Calculations on the (110) surface of HfIrCoIn (F-43m) (6.7 Å film) with LDA yield a net magnetization of 0.00 Bohr magnetons per atom.
Calculations on germanium at the oxygen position (site 2 of 3) in theta-alumina (site fraction 1/36) with GGA-PBEsol yield a total spin magnetic moment of the cell of 2 μB and a maximum local spin moment of 0.518 μB.
Calculations on bismuth at the germanium position (next to 4 Si) in SnSiGe2 (P-4m2) (site fraction 1/16) with GAM yield a ΔE_sub of 1.01 eV.
Calculations on MgCd4HgS6 (Cm) with PBEsol0 yield a theoretical largest eigenvalue gap in the neighborhood of the Fermi level of 2.620 eV and a theoretical energy of the lowest unoccupied state relative to the highest occupied state of 2.620 eV.
With GGA-PBEsol, we obtain for neutral antisite ruthenium on the aluminum sublattice (site 1 of 2) in Ba2RuAlO6 (R-3m) (cell size N_atoms = 40) (remark: not the ground state; doubtful: the moment doesn't fit the electron count, so bands are partly filled on this k-mesh) a total spin magnetic moment of the cell of 8.5 μB and a maximum local spin moment of 1.475 μB.
Calculations on cadmium at the molybdenum position (site 1 of 2) in beta-magnesium molybdate (C2/m) (site fraction 1/4) with r²SCAN (remark: doubtful: it includes the strain energy of another functional's geometry) yield a ΔE_sub of 11.74 eV.
Calculations on neutral antisite germanium on the nickel sublattice (next to 2 Ge, 4 Ni and 4 Si) in Ni3GeSi2 (P21/m) (cell size N_atoms = 24) with r²SCAN yield a density of states N(E) averaged over approximately EF ± 0.4 eV of 0.343 states/eV per atom.
With r2SCAN+rVV10, we obtain for tin at the magnesium position in AlB2-type magnesium diboride (site fraction 1/24) a ΔE_sub of 2.37 eV.
Calculations on nitrogen at the carbon position in Sc4C2SSe (P-6m2) (site fraction 1/8) with HISS yield a density of states N(E) averaged over approximately EF ± 0.4 eV of 0.120 states/eV per atom.
With r²SCAN, we obtain for TiNbCo2Al10 (I4/mmm) a volume per atom of 15.1 Å3/atom.
Calculations on magnesium at the titanium position in half-Heusler TiPtGe (site fraction 1/8) with HSE yield a theoretical largest eigenvalue gap in the neighborhood of the Fermi level of 1.206 eV and a theoretical energy of the lowest unoccupied state relative to the highest occupied state of 0.000 eV.
Calculations on the (010) face of Hg3SSe2 (Cc) (6.4 Å thick layer) with r²SCAN yield a CBM depth below vacuum of 4.61 eV.
Calculations on SrLa5In6 (Immm) with N12 (remark: doubtful: it includes the strain energy of another functional's geometry) yield a formation energy of -0.50 eV per atom.
With HSE, we obtain for the (11-20) face of PdZnF6 (R-3) (10.0 Å thick layer) a theoretical electronic band gap of 3.00 eV.
Calculations on BaCaScTaO6 (F-43m) with LDA (VWN) (remark: doubtful: it includes the strain energy of another functional's geometry) yield a formation energy referenced to the Fm-3m phases of Ba2ScTaO6 and Ca2ScTaO6 of 9.895 meV/atom.
With GGA-PBEsol, we obtain for the (100) face of CrRu2 (C2/m) (18.5 Å thick layer) a work function Φ of 4.55 eV.
Calculations on MgRu2Al3 (P4/mmm) with HSE (remark: doubtful) yield a density of states N(E) averaged over approximately EF ± 0.4 eV of 0.167 states/eV per atom.
With GGA-PBEsol, we obtain for Mg3SbAs5 (Cc) a volume per atom of 22.4 Å3/atom.
Calculations on Mg substituting for In (next to 1 As and 3 Sb) in In3Ga2AsSb4 (P1) (1 in 9) with r2SCAN+rVV10 (remark: doubtful) yield a ΔE_sub of -0.06 eV.
With WC, we obtain for Cd5HgTe6 (C2) a theoretical electronic band gap of 0.39 eV.
With r²SCAN, we obtain for CaRh2B2 (Fddd) a formation energy of -0.70 eV per atom.
With r²SCAN, we obtain for the (100) surface of La3Fe2B2N3 (I4/mmm) (5.5 Å film) an average nearest-neighbour interatomic distance of 1.975 Å, a z_max − z_min of the slab's atomic positions of 3.757 Å and a smallest interatomic separation of 1.365 Å.
With HSE, we obtain for the (110) face of Rb2Te5 (C2/m) (13.5 Å thick layer) a theoretical electronic band gap of 1.46 eV.
With optB86b-vdW, we obtain for a neutral native zinc interstitial in CdZn5SSe5 (Cm) (36-atom supercell, referenced to the pure elements) (remark: doubtful: it includes the strain energy of another functional's geometry) a formation enthalpy of 2.06 eV.
Calculations on the (10-10) face of Y3AuZn2 (P-3m1) (13.0 Å thick layer) with GGA-PBEsol yield a density of states N(E) averaged over approximately EF ± 0.2 eV of 0.935 states/eV per atom.
With r²SCAN, we obtain for a (100) film of MgLa2P2 (about 12 Å thick (on the ordered crystal's own axes), with Sc for the outermost La) a density of states N(E) averaged over approximately EF ± 0.2 eV of 0.520 states/eV per atom.
Calculations on an isolated sheet of HfZr2S3Se3 (R3) (2 monolayers) with r2SCAN+D3(BJ) (remark: doubtful) yield a CBM depth below vacuum of 5.20 eV.
With GGA-PBEsol, we obtain for the (110) face of Fe2Pt3Ni (P4/mmm) (7.6 Å thick layer) a density of states N(E) averaged over approximately EF ± 0.2 eV of 1.236 states/eV per atom, a spin polarisation near the Fermi level of -49.30 % and a maximum local spin moment of 3.137 μB.
With PET-OMat-S (machine-learned potential), we obtain for a neutral molybdenum monovacancy in Sc2MoGa5 (I4mm) (32-atom supercell, referenced to the pure elements) a formation enthalpy of 0.68 eV.
Calculations on Cd2Hg2SSe3 (Pm) with HSE yield a theoretical largest eigenvalue gap in the neighborhood of the Fermi level of 0.663 eV and a theoretical energy of the lowest unoccupied state relative to the highest occupied state of 0.663 eV.
With r²SCAN, we obtain for the (100) face of YCu2Si2 (I4/mmm) (7.9 Å thick layer) an average nearest-neighbour interatomic distance of 2.459 Å, a z_max − z_min of the slab's atomic positions of 6.209 Å and a smallest interatomic separation of 2.303 Å.
Calculations on Ba2PtAl (R3m) with PET-MAD-S 1.6 (machine-learned potential) (remark: without LO-TO splitting) yield a top zone-centre optical mode of 262 1/cm.